Simulation summary

Q: What does PET-OMat-S (machine-learned potential) give for Cu1 Ti3 Zn2 in P4/mmm (remark: doubtful: the cell is unstable against strain in DFT)?
A: The bulk modulus B0 is 109 GPa.

Q: What does PET-MAD-S 1.6 (machine-learned potential) give for Hf3 P1 in Cmcm?
A: The bulk modulus B0 is 121 GPa.